Simulation summary

Crystal	System	Functional	Remark	Result
gaseous AuMe3(PMe3)⁻	doublet, in loosely held pieces, anion of: trimethyl(trimethylphosphine)gold	ωB97X-D3(BJ)	the ion is at best metastable	shortest Au-C distance 2.117 Å; Au-P distance 4.443 Å
gaseous AuMe3⁻	doublet, anion of: trimethylgold	ωB97X-D3(BJ)	-	shortest Au-C distance (center to ligand) 2.116 Å; longest Au-C distance (center to ligand) 2.236 Å; smallest C-Au-C angle 92 degrees; largest C-Au-C angle 175 degrees
gaseous AuMe(C2Me2)	C2Me2: 2-butyne	PBE0-D3(BJ)	-	shortest Au-C distance (centre to ligand) 2.033 Å; longest Au-C distance (centre to ligand) 2.216 Å; intrinsic atomic orbital charge on the central Au 0.40 e; Bader charge on the central Au 0.10 e
gaseous AuMe3(PMe3)	-	PBE0-D3(BJ)	-	shortest Au-C distance (centre to ligand) 2.063 Å; longest Au-C distance (centre to ligand) 2.111 Å; Au-P distance (centre to ligand) 2.329 Å; intrinsic atomic orbital charge on the central Au 0.91 e; Bader charge on the central Au 0.32 e